| Crystal | Space group | System | Functional | Remark | Result |
|---|---|---|---|---|---|
| tetragonal Co4 Eu1 P3 | P4/mmm | constrained to the EuCu4P3 lattice | PBEsol+SOC | - | density of states within about 0.2 eV of the Fermi level 1.190 states/eV per atom; largest spin moment on one atom 6.378 μB; largest orbital moment on one atom, in size 0.464 μB |
| rhombohedral Co1 Ge1 Sr2 | R3m | uniaxially strained by -2% along [0001] | PBEsol+SOC | doubtful | mean Fermi velocity 2.493 10⁵ m/s |
| tetragonal Al1 In6 N7 | I4/mmm | - | PET-OMat-S (machine-learned potential) | - | bulk modulus 159 GPa |
| triclinic Bi1 In1 Na1 | P1 | - | r2SCAN meta-GGA | - | density of states within about 0.2 eV of the Fermi level 0.055 states/eV per atom |